Relaxed structures from a DFT study of the reaction O-Ni(iPr-amd)* + H2 → O-NiH* + HiPr-amd (co-reactant's ligand exchange; following O-H* + Ni(iPr-amd)2 → O-Ni(iPr-amd)* + HiPr-amd; the grafted Ni is bonded to one O and one OH of the surface; iPr-amd = N,N'-diisopropylacetamidinato) on α-cristobalite SiO2(101) with 4.9 single silanols per nm²

They can include metastable forms and reference structures, such as a clean host or a free molecule. Learned potentials proposed many of the starting structures, and made any amorphous part.

A slab (C8H32N2NiO64Si32), relaxed in r2SCAN+rVV10 with the first 40 atoms held:
139
Lattice="12.8567 0 0 -2.0524 12.6918 0 0 0 25" pbc="T T F"
H 7.08 2.814 6
H 3.353 5.987 6
H -0.375 9.16 6
H 8.755 12.333 6
H 1.73 0.184 6.474
H 10.859 3.357 6.474
H 7.132 6.53 6.474
H 3.405 9.703 6.474
O 5.86 1.102 7.332
O 2.133 4.275 7.332
O 11.262 7.448 7.332
O 7.535 10.621 7.332
Si 6.589 2.542 7.355
Si 2.862 5.715 7.355
Si -0.866 8.888 7.355
Si 8.264 12.061 7.355
Si 2.254 0.295 7.843
O 9.267 0.518 7.774
Si 11.383 3.467 7.843
O 5.539 3.691 7.774
Si 7.656 6.64 7.843
O 1.812 6.864 7.774
Si 3.929 9.813 7.843
O 10.941 10.037 7.774
O 0 2.816 7.898
O 9.129 5.989 7.898
O 5.402 9.162 7.898
O 1.675 12.335 7.898
Si 5.232 0.017 8.345
O 2.383 1.84 8.29
Si 1.505 3.19 8.345
O 11.512 5.013 8.29
Si 10.634 6.363 8.345
O 7.785 8.186 8.29
Si 6.907 9.536 8.345
O 4.058 11.358 8.29
O 7.806 2.577 8.414
O 4.078 5.75 8.414
O 0.351 8.923 8.414
O 9.481 12.096 8.414
Si 1.648 8.06 8.85
Si 9.106 1.72 8.854
O 10.407 2.675 8.866
Si 5.376 4.893 8.861
O 6.681 5.846 8.863
O 2.952 9.017 8.863
Si 10.787 11.237 8.862
O -0.777 12.202 8.86
O 5.186 0.689 9.811
O 1.524 3.874 9.797
O 10.647 7.002 9.825
O 6.939 10.184 9.821
O 1.438 7.432 10.321
O 8.921 1.152 10.363
O 5.194 4.35 10.378
O 10.654 10.675 10.373
O 0.091 2.197 11.197
Si 0.841 3.635 11.228
O 5.472 8.516 11.22
Si 4.551 0.475 11.279
O 9.172 5.364 11.255
Si 9.968 6.779 11.264
Si 6.261 9.928 11.254
O 1.758 11.742 11.338
O -0.214 4.817 11.55
O 8.966 8.002 11.588
O 5.223 11.13 11.573
O 3.547 1.674 11.677
Si 1.907 7.691 11.85
Si 9.398 1.369 11.897
Si 5.634 4.565 11.926
Si -1.738 10.906 11.919
O 3.383 7.076 12.1
O 2.044 9.254 12.142
O 10.881 0.809 12.161
O 7.107 3.965 12.201
O 5.818 0.566 12.298
O 9.455 2.932 12.29
O 2.004 3.713 12.339
O 5.76 6.131 12.317
O -0.278 10.328 12.255
O -1.673 12.484 12.27
Si 12.436 1.183 12.363
Si 8.659 4.332 12.402
O 11.121 6.798 12.4
Si 4.908 7.501 12.361
O 7.411 9.972 12.39
Si 1.308 10.662 12.495
Si -0.412 5.921 12.721
Si 8.753 9.127 12.739
Si 5.001 12.301 12.655
O 8.374 0.519 12.842
Si 3.279 2.822 12.795
O 0.861 6.911 12.817
O 10.016 10.128 12.829
O 4.582 3.787 12.88
O -0.168 1.931 13.794
O 5.074 8.263 13.802
O 8.934 5.019 13.858
O 1.727 11.133 13.936
H 0.771 1.991 14.052
H 9.863 5.018 14.135
O -0.754 5.159 14.124
H 4.56 10.579 14.051
O 4.543 11.55 14.072
O 2.775 2.229 14.208
H -0.435 4.252 14.211
H 5.971 8.263 14.163
O 8.415 8.402 14.159
H 8.758 7.511 14.289
H 7.27 2.196 14.49
H 3.136 1.477 14.752
H -0.466 11.482 14.886
Ni 2.839 12.215 14.921
H 0.844 0.298 15.45
C 7.191 2.581 15.508
H 6.399 3.332 15.519
H 8.261 0.047 15.551
H 8.134 3.068 15.761
C -0.772 12.043 15.767
N 3.542 0.302 15.984
N 5.637 0.804 16.103
H -1.545 11.477 16.29
H 1.253 10.292 16.408
C 8.024 0.432 16.541
C 6.889 1.447 16.479
C 4.495 0.945 16.718
C 0.421 12.26 16.681
H 8.919 0.911 16.941
C 0.948 10.937 17.234
H 5.71 12.283 17.186
H 2.154 0.196 17.525
H 6.766 1.868 17.484
H 0.171 10.426 17.806
H 3.237 2.174 17.909
H 1.81 11.094 17.887
C 4.208 1.684 17.983
H 4.965 2.436 18.189
H 4.171 0.994 18.831

A slab (C8H32N2NiO64Si32), relaxed in r2SCAN+rVV10 with the first 40 atoms held:
139
Lattice="12.8567 0 0 -2.0524 12.6918 0 0 0 25" pbc="T T F"
H 7.08 2.814 6
H 3.353 5.987 6
H -0.375 9.16 6
H 8.755 12.333 6
H 1.73 0.184 6.474
H 10.859 3.357 6.474
H 7.132 6.53 6.474
H 3.405 9.703 6.474
O 5.86 1.102 7.332
O 2.133 4.275 7.332
O 11.262 7.448 7.332
O 7.535 10.621 7.332
Si 6.589 2.542 7.355
Si 2.862 5.715 7.355
Si -0.866 8.888 7.355
Si 8.264 12.061 7.355
Si 2.254 0.295 7.843
O 9.267 0.518 7.774
Si 11.383 3.467 7.843
O 5.539 3.691 7.774
Si 7.656 6.64 7.843
O 1.812 6.864 7.774
Si 3.929 9.813 7.843
O 10.941 10.037 7.774
O 0 2.816 7.898
O 9.129 5.989 7.898
O 5.402 9.162 7.898
O 1.675 12.335 7.898
Si 5.232 0.017 8.345
O 2.383 1.84 8.29
Si 1.505 3.19 8.345
O 11.512 5.013 8.29
Si 10.634 6.363 8.345
O 7.785 8.186 8.29
Si 6.907 9.536 8.345
O 4.058 11.358 8.29
O 7.806 2.577 8.414
O 4.078 5.75 8.414
O 0.351 8.923 8.414
O 9.481 12.096 8.414
Si 9.106 1.719 8.854
O 10.407 2.675 8.866
Si 5.376 4.893 8.861
O 6.681 5.846 8.864
Si 1.648 8.061 8.85
O 2.952 9.017 8.863
Si 10.787 11.238 8.861
O -0.777 12.202 8.861
O 5.186 0.688 9.811
O 1.526 3.872 9.799
O 10.647 7.001 9.826
O 6.941 10.183 9.821
O 1.437 7.437 10.323
O 8.919 1.15 10.362
O 5.193 4.351 10.378
O 10.652 10.675 10.372
O 0.089 2.193 11.195
Si 0.842 3.63 11.229
O 5.475 8.51 11.216
Si 4.552 0.469 11.279
O 9.175 5.36 11.256
Si 9.97 6.776 11.265
Si 6.263 9.924 11.252
O 1.761 11.734 11.332
O -0.21 4.813 11.552
O 8.966 7.998 11.592
O 5.221 11.124 11.569
O 3.548 1.667 11.68
Si 9.397 1.364 11.896
Si 5.635 4.563 11.926
Si 1.907 7.69 11.852
Si -1.738 10.904 11.917
O 3.384 7.074 12.096
O 10.88 0.804 12.158
O 7.107 3.962 12.198
O 2.045 9.252 12.155
O 5.818 0.559 12.299
O 9.453 2.926 12.292
O 2.003 3.702 12.344
O 5.76 6.129 12.321
O -0.279 10.325 12.251
O -1.671 12.482 12.271
Si 12.435 1.18 12.36
Si 8.66 4.328 12.402
O 11.123 6.795 12.401
Si 4.909 7.499 12.359
O 7.41 9.968 12.39
Si 1.307 10.661 12.495
Si -0.411 5.918 12.723
Si 8.753 9.126 12.74
Si 5.001 12.293 12.653
O 8.374 0.511 12.839
Si 3.283 2.816 12.798
O 0.863 6.907 12.819
O 10.016 10.127 12.829
O 4.583 3.784 12.879
O -0.173 1.929 13.792
O 5.072 8.266 13.799
O 8.933 5.013 13.859
O 1.715 11.146 13.935
H 4.564 10.566 14.045
H 0.764 1.985 14.055
H 9.861 5.012 14.138
O -0.755 5.156 14.125
O 4.544 11.537 14.067
O 2.787 2.223 14.215
H -0.436 4.248 14.213
H 5.969 8.264 14.161
O 8.416 8.404 14.163
H 8.764 7.516 14.295
H 7.264 2.195 14.499
H 3.159 1.477 14.755
H -0.488 11.553 14.887
Ni 2.848 12.204 14.925
H 8.288 0.043 15.509
H 0.867 0.371 15.501
C 7.193 2.565 15.523
H 6.389 3.303 15.554
H 8.132 3.064 15.77
C -0.773 12.096 15.787
N 3.565 0.29 16.007
N 5.666 0.768 16.119
H -1.557 11.537 16.299
H 1.217 10.279 16.354
C 8.066 0.41 16.509
C 6.92 1.413 16.484
C 4.528 0.913 16.742
C 0.434 12.256 16.694
H 8.964 0.892 16.898
H 5.775 12.249 17.145
C 0.93 10.904 17.202
H 6.811 1.816 17.497
H 2.193 0.173 17.561
H 0.144 10.394 17.761
H 1.798 11.019 17.857
C 4.265 1.642 18.018
H 3.264 2.072 17.998
H 4.985 2.441 18.173
H 4.323 0.961 18.872

A slab (C8H32N2NiO64Si32), relaxed in r2SCAN+rVV10 with the first 40 atoms held:
139
Lattice="12.8567 0 0 -2.0524 12.6918 0 0 0 25" pbc="T T F"
H 7.08 2.814 6
H 3.353 5.987 6
H -0.375 9.16 6
H 8.755 12.333 6
H 1.73 0.184 6.474
H 10.859 3.357 6.474
H 7.132 6.53 6.474
H 3.405 9.703 6.474
O 5.86 1.102 7.332
O 2.133 4.275 7.332
O 11.262 7.448 7.332
O 7.535 10.621 7.332
Si 6.589 2.542 7.355
Si 2.862 5.715 7.355
Si -0.866 8.888 7.355
Si 8.264 12.061 7.355
Si 2.254 0.295 7.843
O 9.267 0.518 7.774
Si 11.383 3.467 7.843
O 5.539 3.691 7.774
Si 7.656 6.64 7.843
O 1.812 6.864 7.774
Si 3.929 9.813 7.843
O 10.941 10.037 7.774
O 0 2.816 7.898
O 9.129 5.989 7.898
O 5.402 9.162 7.898
O 1.675 12.335 7.898
Si 5.232 0.017 8.345
O 2.383 1.84 8.29
Si 1.505 3.19 8.345
O 11.512 5.013 8.29
Si 10.634 6.363 8.345
O 7.785 8.186 8.29
Si 6.907 9.536 8.345
O 4.058 11.358 8.29
O 7.806 2.577 8.414
O 4.078 5.75 8.414
O 0.351 8.923 8.414
O 9.481 12.096 8.414
Si 1.648 8.062 8.85
Si 9.106 1.719 8.856
O 10.407 2.676 8.866
Si 5.377 4.893 8.86
O 6.682 5.847 8.863
O 2.953 9.017 8.863
Si 10.785 11.237 8.859
O -0.777 12.201 8.861
O 5.188 0.693 9.809
O 1.513 3.866 9.801
O 10.647 6.995 9.829
O 6.945 10.186 9.818
O 1.443 7.449 10.327
O 8.929 1.148 10.365
O 5.197 4.354 10.378
O 10.642 10.664 10.364
O 0.079 2.206 11.235
Si 0.835 3.64 11.237
O 5.475 8.514 11.208
Si 6.263 9.927 11.248
Si 4.545 0.48 11.274
O 9.182 5.354 11.269
Si 9.971 6.772 11.271
O 1.745 11.748 11.319
O -0.209 4.832 11.556
O 8.961 7.991 11.593
O 5.221 11.127 11.56
O 3.55 1.688 11.669
Si 9.398 1.357 11.905
Si 5.64 4.571 11.925
Si 1.914 7.71 11.855
Si -1.741 10.891 11.905
O 3.387 7.087 12.103
O 10.88 0.796 12.181
O 7.108 3.963 12.203
O 2.059 9.273 12.159
O -0.281 10.306 12.223
O 5.81 0.557 12.298
O 9.453 2.918 12.3
O 2.006 3.728 12.339
O 5.766 6.137 12.315
O -1.667 12.469 12.252
Si 12.438 1.165 12.383
Si 8.662 4.321 12.412
O 11.12 6.799 12.412
Si 4.915 7.507 12.357
O 7.41 9.969 12.387
Si 1.294 10.675 12.482
Si 4.992 12.289 12.649
Si -0.403 5.936 12.729
Si 8.75 9.122 12.737
O 8.366 0.506 12.842
Si 3.283 2.836 12.789
O 0.864 6.933 12.819
O 10.017 10.12 12.825
O 4.585 3.8 12.878
O -0.149 1.856 13.836
O 5.087 8.279 13.793
O 8.928 4.998 13.874
O 1.669 11.191 13.921
H 4.569 10.548 14.035
H 0.793 1.917 14.081
O -0.727 5.179 14.138
O 4.526 11.519 14.054
O 2.788 2.241 14.201
H -0.369 4.29 14.25
H 9.854 4.996 14.157
H 5.984 8.272 14.154
O 8.409 8.406 14.162
H 8.761 7.521 14.304
H 7.323 2.096 14.638
H 3.208 1.517 14.758
Ni 2.847 12.198 14.908
H -0.188 12.099 15.34
H 6.21 12.566 15.583
C 7.256 2.431 15.675
H 6.482 3.199 15.728
N 3.561 0.355 15.899
H 8.212 2.883 15.948
N 5.663 0.67 16.188
C 0.247 12.412 16.293
H 1.269 1.638 16.425
C 8.041 0.213 16.594
C 6.931 1.256 16.592
H 1.123 10.464 16.59
C 4.496 0.891 16.736
H 0.324 0.245 16.951
H 8.95 0.648 17.011
C 1.321 0.688 16.96
C 0.48 11.16 17.13
H 5.711 12.038 17.196
H -0.468 10.661 17.341
H 6.826 1.63 17.617
H 3.447 2.409 17.785
H 1.585 0.888 18
C 4.199 1.645 17.987
H 0.951 11.407 18.085
H 5.088 2.124 18.39
H 3.791 0.976 18.746

A slab (C8H32N2NiO64Si32, net moment 2 μB), relaxed in r2SCAN+rVV10 with the first 40 atoms held:
139
Lattice="12.8567 0 0 -2.0524 12.6918 0 0 0 25" pbc="T T F"
H 7.08 2.814 6
H 3.353 5.987 6
H -0.375 9.16 6
H 8.755 12.333 6
H 1.73 0.184 6.474
H 10.859 3.357 6.474
H 7.132 6.53 6.474
H 3.405 9.703 6.474
O 5.86 1.102 7.332
O 2.133 4.275 7.332
O 11.262 7.448 7.332
O 7.535 10.621 7.332
Si 6.589 2.542 7.355
Si 2.862 5.715 7.355
Si -0.866 8.888 7.355
Si 8.264 12.061 7.355
Si 2.254 0.294 7.843
O 9.266 0.518 7.774
Si 11.383 3.467 7.843
O 5.539 3.691 7.774
Si 7.656 6.64 7.843
O 1.812 6.864 7.774
Si 3.929 9.813 7.843
O 10.942 10.037 7.774
O 0 2.816 7.898
O 9.129 5.989 7.898
O 5.402 9.162 7.898
O 1.675 12.335 7.898
Si 5.232 0.017 8.345
O 2.383 1.84 8.29
Si 1.505 3.19 8.345
O 11.512 5.013 8.29
Si 10.634 6.363 8.345
O 7.785 8.186 8.29
Si 6.907 9.536 8.345
O 4.058 11.358 8.29
O 7.806 2.577 8.414
O 4.078 5.75 8.414
O 0.351 8.923 8.414
O 9.48 12.096 8.414
Si 1.648 8.065 8.847
Si 10.779 11.241 8.844
Si 9.104 1.715 8.862
O 10.407 2.673 8.863
Si 5.377 4.894 8.856
O 6.682 5.846 8.864
O 2.952 9.019 8.867
O -0.772 12.191 8.866
O 5.256 0.682 9.814
O 1.538 3.827 9.825
O 10.632 6.982 9.837
O 6.962 10.162 9.824
O 1.42 7.496 10.342
O 10.577 10.664 10.339
O 8.927 1.131 10.359
O 5.173 4.354 10.365
O 0.072 2.146 11.215
O 5.505 8.495 11.244
O 1.824 11.657 11.196
Si 4.637 0.408 11.273
Si 0.866 3.558 11.261
O 9.235 5.315 11.321
Si 10.001 6.742 11.304
Si 6.296 9.913 11.267
O -0.144 4.767 11.607
O 5.271 11.114 11.57
O 3.59 1.574 11.66
O 8.991 7.949 11.664
Si 9.387 1.307 11.907
Si 5.652 4.536 11.903
Si 1.944 7.661 11.862
Si 11.075 10.872 11.859
O 3.418 7.046 12.024
O 10.881 0.727 12.144
O 7.117 3.901 12.11
O -0.3 10.243 12.062
O 9.478 2.872 12.297
O 5.767 6.087 12.348
O 2.07 9.23 12.269
Si 1.247 10.61 12.268
O -1.635 12.43 12.257
O 5.801 0.396 12.38
Si 12.425 1.113 12.364
O 2.011 3.543 12.399
Si 8.659 4.258 12.416
O 11.195 6.771 12.397
Si 4.941 7.473 12.372
O 7.45 9.917 12.399
Si 3.346 2.715 12.792
O 4.602 3.734 12.838
Si -0.359 5.889 12.757
O 0.918 6.885 12.841
Si 8.787 9.096 12.798
O 10.061 10.097 12.839
Si 5.038 12.169 12.793
O 8.373 0.481 12.854
O 1.478 11.352 13.738
O -0.178 1.798 13.826
O 5.116 8.141 13.843
O 8.78 4.883 13.909
H 5.008 9.099 13.944
H 0.748 1.82 14.112
O 4.714 11.369 14.136
O 2.993 2.066 14.231
H 9.663 5.112 14.223
O -0.666 5.171 14.184
H -0.413 4.245 14.269
O 8.665 8.478 14.287
H 5.953 2.353 14.357
H 0.749 11.305 14.37
H 7.878 7.959 14.475
H 3.637 1.505 14.738
Ni 3.11 11.564 15.046
H 7.2 1.367 15.128
H -0.311 9.866 15.246
C 6.468 2.16 15.297
H 7.008 3.066 15.575
N 4.684 0.624 15.923
H -0.937 11.367 15.982
H 1.722 8.74 16.213
C -0.517 10.379 16.193
C 5.504 1.751 16.398
N 1.715 11.394 16.476
H 4.843 2.604 16.615
H -1.29 9.792 16.691
C 1.782 12.676 16.758
C 0.748 10.47 17.052
C 1.403 9.104 17.194
H 6.928 0.528 17.456
H 1.969 0.533 17.634
H 0.702 8.379 17.61
C 6.282 1.386 17.66
C 3.036 0.664 17.828
H 2.28 9.156 17.839
H 3.251 1.729 17.86
H 6.915 2.219 17.972
H 0.459 10.829 18.048
H 5.626 1.13 18.493
H 3.242 0.23 18.809

A slab (C8H34N2NiO64Si32), relaxed in r2SCAN+rVV10 with the first 40 atoms held:
141
Lattice="12.8567 0 0 -2.0524 12.6918 0 0 0 25" pbc="T T F"
H 7.08 2.814 6
H 3.353 5.987 6
H -0.375 9.16 6
H 8.755 12.333 6
H 1.73 0.184 6.474
H 10.859 3.357 6.474
H 7.132 6.53 6.474
H 3.405 9.703 6.474
O 5.86 1.102 7.332
O 2.133 4.275 7.332
O 11.262 7.448 7.332
O 7.535 10.621 7.332
Si 6.589 2.542 7.355
Si 2.862 5.715 7.355
Si -0.866 8.888 7.355
Si 8.264 12.061 7.355
Si 2.254 0.294 7.843
O 9.266 0.518 7.774
Si 11.383 3.467 7.843
O 5.539 3.691 7.774
Si 7.656 6.64 7.843
O 1.812 6.864 7.774
Si 3.929 9.813 7.843
O 10.942 10.037 7.774
O 0 2.816 7.898
O 9.129 5.989 7.898
O 5.402 9.162 7.898
O 1.675 12.335 7.898
Si 5.232 0.017 8.345
O 2.383 1.84 8.29
Si 1.505 3.19 8.345
O 11.512 5.013 8.29
Si 10.634 6.363 8.345
O 7.785 8.186 8.29
Si 6.907 9.536 8.345
O 4.058 11.358 8.29
O 7.806 2.577 8.414
O 4.078 5.75 8.414
O 0.351 8.923 8.414
O 9.48 12.096 8.414
Si 9.109 1.721 8.849
Si 10.77 11.237 8.847
O 10.408 2.68 8.861
Si 5.377 4.887 8.85
O 6.677 5.847 8.865
Si 1.653 8.069 8.859
O 2.956 9.02 8.864
O -0.774 12.182 8.868
O 5.287 0.638 9.832
O 1.538 3.833 9.823
O 10.682 7.008 9.821
O 6.889 10.164 9.835
O 8.951 1.152 10.347
O 5.183 4.262 10.328
O 10.469 10.665 10.326
O 1.492 7.539 10.385
O 0.126 2.127 11.229
O 9.179 5.356 11.193
Si 9.993 6.752 11.249
O 1.78 11.651 11.213
Si 4.635 0.371 11.281
Si 0.888 3.554 11.267
O 5.476 8.552 11.35
Si 6.268 9.972 11.313
O 3.591 1.573 11.588
O -0.141 4.749 11.619
O 8.986 7.962 11.586
O 5.288 11.186 11.695
Si 11.031 10.83 11.83
Si 9.428 1.394 11.875
Si 5.665 4.477 11.858
Si 1.923 7.728 11.936
O -0.355 10.174 11.869
O 10.892 0.766 12.142
O 7.149 3.896 12.109
O 9.576 2.97 12.219
O 5.755 6.054 12.173
O 3.4 7.155 12.238
O -1.667 12.383 12.245
Si 8.688 4.309 12.335
Si 1.117 10.664 12.311
O 5.753 0.391 12.439
Si 12.448 1.092 12.367
O 2.054 3.573 12.39
O 11.142 6.729 12.392
Si 4.979 7.442 12.419
O 1.97 9.282 12.406
O 7.478 9.968 12.389
Si 3.366 2.688 12.737
Si 8.762 9.07 12.746
O 8.353 0.692 12.828
O 4.635 3.692 12.831
Si -0.387 5.879 12.75
O 0.87 6.894 12.845
O 10.058 10.035 12.853
Si 5.081 12.31 12.876
O 1.077 11.5 13.698
O -0.144 1.771 13.829
O 8.895 5.015 13.797
O 5.273 7.942 13.94
H 3.46 9.842 14.007
H 0.778 1.746 14.126
O 3.02 1.948 14.149
H 9.795 4.962 14.146
O 8.41 8.309 14.147
H 3.335 1.035 14.231
O -0.712 5.162 14.18
H 8.696 7.39 14.22
H 6.198 8.12 14.166
H -0.395 4.258 14.288
O 5.025 11.726 14.345
H 4.062 9.576 14.505
H 1.28 11.061 14.559
H 0.125 8.906 14.838
H 6.748 1.497 15.109
H 2.429 7.904 15.109
Ni 3.563 10.958 15.1
H 5.182 2.235 15.491
C 6.11 1.854 15.917
C 0.05 8.989 15.926
N 2.004 10.459 16.072
C 2.356 8.028 16.191
H -0.616 9.822 16.159
H -0.402 8.066 16.295
N 3.044 12.347 16.263
H 6.622 2.678 16.418
C 1.434 9.19 16.539
H 1.956 7.1 16.602
H 3.362 8.181 16.586
H 5.7 12.458 16.703
C 5.841 0.731 16.907
C 2.236 11.507 16.887
C 7.139 0.186 17.501
H 1.336 9.229 17.631
H 5.217 1.125 17.72
H 7.697 0.987 17.99
H 4.888 12.097 18.239
H 0.672 11.249 18.315
C 1.68 11.661 18.263
H 3.701 0.017 18.552
H 2.298 11.128 18.99

A slab (C8H34N2NiO64Si32), relaxed in r2SCAN+rVV10 with the first 40 atoms held:
141
Lattice="12.8567 0 0 -2.0524 12.6918 0 0 0 25" pbc="T T F"
H 7.08 2.814 6
H 3.353 5.987 6
H -0.375 9.16 6
H 8.755 12.333 6
H 1.73 0.184 6.474
H 10.859 3.357 6.474
H 7.132 6.53 6.474
H 3.405 9.703 6.474
O 5.86 1.102 7.332
O 2.133 4.275 7.332
O 11.262 7.448 7.332
O 7.535 10.621 7.332
Si 6.589 2.542 7.355
Si 2.862 5.715 7.355
Si -0.866 8.888 7.355
Si 8.264 12.061 7.355
Si 2.254 0.294 7.843
O 9.266 0.518 7.774
Si 11.383 3.467 7.843
O 5.539 3.691 7.774
Si 7.656 6.64 7.843
O 1.812 6.864 7.774
Si 3.929 9.813 7.843
O 10.942 10.037 7.774
O 0 2.816 7.898
O 9.129 5.989 7.898
O 5.402 9.162 7.898
O 1.675 12.335 7.898
Si 5.232 0.017 8.345
O 2.383 1.84 8.29
Si 1.505 3.19 8.345
O 11.512 5.013 8.29
Si 10.634 6.363 8.345
O 7.785 8.186 8.29
Si 6.907 9.536 8.345
O 4.058 11.358 8.29
O 7.806 2.577 8.414
O 4.078 5.75 8.414
O 0.351 8.923 8.414
O 9.48 12.096 8.414
Si 9.106 1.722 8.85
O 10.41 2.675 8.864
Si 5.377 4.895 8.858
O 6.683 5.844 8.864
Si 1.649 8.066 8.859
O 2.954 9.017 8.864
Si 10.773 11.239 8.851
O -0.773 12.187 8.867
O 5.27 0.621 9.842
O 1.534 3.815 9.829
O 10.695 6.988 9.824
O 6.944 10.158 9.829
O 10.506 10.696 10.349
O 8.911 1.171 10.352
O 5.174 4.361 10.372
O 1.441 7.524 10.369
O 9.219 5.326 11.242
Si 4.641 0.355 11.302
O 0.11 2.121 11.26
Si 0.883 3.546 11.273
Si 10.02 6.734 11.257
O 5.498 8.488 11.257
Si 6.283 9.908 11.276
O 1.772 11.645 11.278
O 3.622 1.571 11.631
O -0.146 4.74 11.616
O 9.009 7.951 11.554
O 5.279 11.116 11.61
Si 9.394 1.348 11.885
Si 5.668 4.532 11.907
Si 1.929 7.683 11.908
O -0.342 10.185 11.942
Si 11.042 10.829 11.867
O 10.872 0.724 12.085
O 7.147 3.916 12.091
O 3.412 7.081 12.086
O 9.521 2.908 12.319
O -1.679 12.378 12.34
O 5.783 0.347 12.44
Si 12.415 1.081 12.382
O 2.054 3.556 12.388
Si 8.69 4.289 12.376
O 5.762 6.08 12.372
O 11.17 6.732 12.393
Si 4.945 7.478 12.404
O 2.008 9.23 12.38
O 7.453 9.898 12.398
Si 1.161 10.603 12.364
Si 8.768 9.027 12.737
O 8.356 0.565 12.826
Si 3.38 2.706 12.756
Si -0.37 5.866 12.763
O 0.914 6.838 12.847
Si 5.073 12.182 12.828
O 4.652 3.696 12.854
O 10.043 10.019 12.852
O -0.16 1.718 13.861
O 8.969 4.935 13.851
O 5.191 8.146 13.867
O 1.215 11.262 13.851
H 0.885 12.164 13.93
H 12.401 2.623 14.021
H 8.707 5.855 13.992
H 4.944 9.073 14.014
O 8.535 8.175 14.111
O 3.123 1.966 14.192
O -0.631 5.108 14.183
O 4.955 11.402 14.207
H 11.296 5.106 14.445
H 2.205 2.01 14.485
H 7.666 8.298 14.509
H 9.637 0.317 14.83
H 5.232 0.254 14.954
H 7.076 10.521 15.053
H 2.912 12.212 15.217
H 5.387 2.513 15.593
H 11.151 0.072 15.712
Ni 4.412 12.32 15.721
C 10.087 0.287 15.823
H 8.595 10.293 15.949
C 7.535 10.528 16.043
H 9.983 1.275 16.278
H 6.788 3.053 16.528
C 5.72 2.829 16.584
H 3.591 1.067 16.703
H 7.054 9.76 16.653
C 7.349 11.904 16.661
H 5.188 3.749 16.832
N 5.929 12.167 16.83
N 6.171 0.517 17.348
C 7.479 0.416 17.614
C 5.425 1.74 17.617
C 3.939 1.422 17.675
H 7.795 11.895 17.666
H 3.365 2.315 17.928
H 8.342 2.265 18.243
H 3.737 0.649 18.418
C 8.221 1.244 18.612
H 5.74 2.101 18.605
H 9.208 0.835 18.81
H 7.662 1.296 19.546

A slab (C8H34N2NiO64Si32), relaxed in r2SCAN+rVV10 with the first 40 atoms held:
141
Lattice="12.8567 0 0 -2.0524 12.6918 0 0 0 25" pbc="T T F"
H 7.08 2.814 6
H 3.353 5.987 6
H -0.375 9.16 6
H 8.755 12.333 6
H 1.73 0.184 6.474
H 10.859 3.357 6.474
H 7.132 6.53 6.474
H 3.405 9.703 6.474
O 5.86 1.102 7.332
O 2.133 4.275 7.332
O 11.262 7.448 7.332
O 7.535 10.621 7.332
Si 6.589 2.542 7.355
Si 2.862 5.715 7.355
Si -0.866 8.888 7.355
Si 8.264 12.061 7.355
Si 2.254 0.294 7.843
O 9.266 0.518 7.774
Si 11.383 3.467 7.843
O 5.539 3.691 7.774
Si 7.656 6.64 7.843
O 1.812 6.864 7.774
Si 3.929 9.813 7.843
O 10.942 10.037 7.774
O 0 2.816 7.898
O 9.129 5.989 7.898
O 5.402 9.162 7.898
O 1.675 12.335 7.898
Si 5.232 0.017 8.345
O 2.383 1.84 8.29
Si 1.505 3.19 8.345
O 11.512 5.013 8.29
Si 10.634 6.363 8.345
O 7.785 8.186 8.29
Si 6.907 9.536 8.345
O 4.058 11.358 8.29
O 7.806 2.577 8.414
O 4.078 5.75 8.414
O 0.351 8.923 8.414
O 9.48 12.096 8.414
Si 10.769 11.236 8.844
Si 9.104 1.717 8.858
O 10.407 2.674 8.864
Si 5.377 4.894 8.853
O 6.683 5.844 8.866
Si 1.653 8.071 8.855
O 2.958 9.02 8.863
O -0.776 12.183 8.867
O 5.293 0.636 9.836
O 1.508 3.806 9.84
O 10.666 6.975 9.836
O 6.984 10.181 9.812
O 10.477 10.635 10.313
O 8.908 1.152 10.358
O 5.157 4.356 10.361
O 1.48 7.557 10.381
O 5.556 8.467 11.199
Si 6.315 9.904 11.241
O 1.748 11.638 11.151
Si 4.634 0.336 11.277
O 0.083 2.13 11.288
Si 0.875 3.544 11.302
O 9.247 5.29 11.29
Si 10.03 6.71 11.29
O 3.636 1.555 11.633
O 8.995 7.902 11.63
O 5.269 11.078 11.557
O -0.117 4.762 11.681
Si 11.034 10.804 11.816
Si 9.375 1.296 11.904
Si 5.66 4.515 11.891
Si 1.957 7.75 11.916
O -0.351 10.143 11.876
O 10.857 0.688 12.108
O 7.133 3.89 12.058
O 3.445 7.177 12.148
O -1.675 12.36 12.21
O 9.47 2.85 12.349
O 5.767 6.067 12.35
Si 1.121 10.661 12.277
O 5.75 0.253 12.443
Si 12.403 1.048 12.378
O 2.059 3.525 12.403
Si 8.672 4.246 12.395
O 11.195 6.731 12.408
Si 5.012 7.49 12.373
O 2.014 9.306 12.399
O 7.463 9.904 12.38
O 8.341 0.476 12.832
Si 3.386 2.681 12.766
O 4.634 3.71 12.844
Si -0.32 5.913 12.808
Si 8.775 9.038 12.765
O 10.064 10.011 12.842
Si 5.052 12.107 12.806
O 0.938 6.928 12.857
O 1.092 11.552 13.628
O 5.356 8.19 13.814
O 12.579 1.641 13.879
O 8.897 4.857 13.888
H 5.336 9.163 13.86
H 8.761 5.8 14.029
H 0.624 1.828 14.168
O 3.098 1.974 14.205
O 8.525 8.315 14.205
O 4.952 11.265 14.162
H 3.461 1.084 14.3
O -0.45 5.302 14.301
H 7.589 8.239 14.43
H 3.151 9.644 14.388
H 6.862 1.661 14.496
H 11.663 4.714 14.46
H 1.224 11.226 14.543
H 3.597 9.428 15.041
H 5.509 2.588 15.154
Ni 3.446 11.002 15.18
H 1.064 8.616 15.298
C 6.443 2.087 15.407
H -0.732 10.377 15.653
H 7.15 2.834 15.775
N 5.274 0.003 15.995
H 5.946 12.564 16.028
N 1.864 11.022 16.224
C 1.244 8.657 16.376
C 6.222 1.017 16.464
H 2.263 8.32 16.571
C -0.462 10.459 16.708
H 0.558 7.952 16.846
C 2.296 12.166 16.782
C 7.53 0.353 16.887
C 1 10.058 16.915
H -0.65 11.487 17.02
H 8.216 1.101 17.29
H 5.776 1.495 17.345
H -1.119 9.798 17.276
H 5.305 12.285 17.654
H 3.625 1.085 17.966
H 1.23 10.059 17.989
C 3.894 0.035 18.088
H 0.981 12.187 18.473
H 2.646 12.677 18.825
